r2SCAN predicts that the complex formed by the arsenic vacancy and magnesium substituting for gallium (V_{As}–Mg_{Ga}) in zinc-blende gallium arsenide (space group F-43m) (q = -2) has a Bader charge of Ga (one atom 2.3 Å from the defect's centre) of 0.09 e, a Bader charge of Ga (one atom 2.6 Å from the defect's centre) of 0.40 e, a Bader charge of Ga (one atom 2.7 Å from the defect's centre) of 0.39 e, a Bader charge of As (mean over 3 atoms 3.2 Å from the defect's centre) of -0.89 e, a Bader charge of As (mean over 2 atoms 3.8 Å from the defect's centre) of -0.66 e and a Bader charge of As (one atom 4.0 Å from the defect's centre) of -0.67 e.
r2SCAN gives the complex formed by beryllium in an interstitial position and scandium substituting for gallium (Be_{i}–Sc_{Ga}) in wurtzite gallium nitride (q = +2) a Bader charge of Ga (mean over 2 atoms 3.8 Å from the defect's centre) of 1.59 e, a Bader charge of Ga (one atom 3.9 Å from the defect's centre) of 1.58 e and a Bader charge of N (one atom 4.5 Å from the defect's centre) of -1.61 e.
r2SCAN predicts that the complex formed by the phosphorus vacancy and nitrogen substituting for phosphorus (V_{P}–N_{P}) in zinc-blende gallium phosphide (space group F-43m) (q = +1) has a Bader charge of Ga (one atom 3.8 Å from the defect's centre) of 0.53 e, a Bader charge of Ga (one atom 3.9 Å from the defect's centre) of 0.94 e, a Bader charge of P (one atom 4.9 Å from the defect's centre) of -0.78 e, a Bader charge of P (mean over 4 atoms 5.0 Å from the defect's centre) of -0.81 e and a Bader charge of P (one atom 5.7 Å from the defect's centre) of -0.80 e.
r2SCAN gives the complex formed by zinc substituting for gallium and germanium substituting for gallium (Zn_{Ga}–Ge_{Ga}) in monoclinic gallium(III) oxide (Ga site (4 × O, 1.84–1.87 Å), q = 0) a Bader charge of Ga (one atom 4.6 Å from the defect's centre) of 1.91 e.
r2SCAN predicts that the complex formed by the antimony vacancy and silicon substituting for antimony (V_{Sb}–Si_{Sb}) in zinc-blende gallium antimonide (charge +2, atom: Ga with 1 Si at 2.39 Å and 2 Sb at 2.64 Å, 2.4 Å from the defect) has a Bader charge of Ga (ground state) of 0.24 e and a change in the Bader charge of Ga (from the perfect crystal) of -0.07 e.
r2SCAN gives the complex formed by gallium substituting for zirconium and carbon substituting for oxygen (Ga_{Zr}–C_{O}) in monoclinic zirconium dioxide (charge +3, on the O site with 3 Zr at 2.05 to 2.16 Å, atom: Ga with 1 C at 1.92 Å and 4 O at 1.92 to 2.00 Å, part of the defect) a Bader charge of Ga (ground state) of 1.81 e.